Ba2AgTaO5 (R3) by r2SCAN → enthalpy of formation -2.69 eV atom⁻¹
AlBPN (R3m) by r2SCAN → enthalpy of formation -0.87 eV atom⁻¹
Mn$_{3}$NbO$_{6}$ (C2/c) by r2SCAN → enthalpy of formation -2.30 eV atom⁻¹
PdRu$_{2}$O$_{4}$ (P2/m) by r2SCAN → enthalpy of formation -0.72 eV atom⁻¹
NiTiSiO$_{5}$ (P2$_{1}$/c) by r2SCAN+U → enthalpy of formation -2.64 eV atom⁻¹
Cu3Nb2N3S (P63/mmc) by r2SCAN+rVV10 → enthalpy of formation -0.48 eV atom⁻¹
Mo$_{2}$As$_{3}$ (C2/m), ISPIN = 1 by r2SCAN+rVV10 → enthalpy of formation -0.14 eV atom⁻¹
CsK$_{2}$LiGe$_{4}$ (Pnma) by HSEsol → enthalpy of formation -0.26 eV atom⁻¹
Ni2MoS5 (P3m1) by r2SCAN+rVV10 → enthalpy of formation -0.62 eV atom⁻¹
Li$_{2}$BeCl$_{4}$ (Fd$\bar{3}$m) by r2SCAN0 → enthalpy of formation -1.89 eV atom⁻¹; vs lab value: Li2BeCl4 (phase not stated): formation enthalpy -1320 kJ/mol (298 K)
BaFeTe$_{3}$ (P1) by r2SCAN → enthalpy of formation -0.86 eV atom⁻¹
V$_{3}$Se$_{5}$ (P$\bar{1}$) by r2SCAN+rVV10 → enthalpy of formation -0.95 eV atom⁻¹
Cr$_{2}$Mn$_{3}$H$_{5}$ (I4/mmm) by r2SCAN → enthalpy of formation 0.00 eV atom⁻¹
GaGe$_{2}$Bi (I$\bar{4}$2d) by r2SCAN+rVV10 → enthalpy of formation 0.11 eV atom⁻¹
Cs12Ba6MnMo11O48 (P1) by r2SCAN+U → enthalpy of formation -2.37 eV atom⁻¹
Co$_{2}$Sn$_{2}$Ge (P6/mmm), ISPIN = 1 by r2SCAN → enthalpy of formation 0.02 eV atom⁻¹
Mn$_{2}$TaV$_{3}$Sb$_{2}$Te$_{4}$ (P$\bar{3}$m1) by r2SCAN+rVV10 → enthalpy of formation -0.41 eV atom⁻¹
Zr$_{3}$Ti$_{2}$Mn$_{3}$ (R$\bar{3}$m) by r2SCAN → enthalpy of formation -0.07 eV atom⁻¹
La$_{2}$NiCuAl$_{6}$ (I4$_{1}$md) by r2SCAN → enthalpy of formation -0.54 eV atom⁻¹
Ga2GeTe4 (P-3m1) by r2SCAN+rVV10 → enthalpy of formation -0.23 eV atom⁻¹
Zr$_{3}$O$_{2}$ (P6/mmm), ISPIN = 1 by r2SCAN → enthalpy of formation -2.28 eV atom⁻¹
In$_{2}$W$_{2}$O$_{5}$ (P2$_{1}$/c) by r2SCAN → enthalpy of formation -1.71 eV atom⁻¹
Co2Al2S5 (C2) by r2SCAN → enthalpy of formation -0.91 eV atom⁻¹
Mo$_{2}$Si$_{2}$O$_{7}$ (Fdd2) by r2SCAN+U → enthalpy of formation -2.50 eV atom⁻¹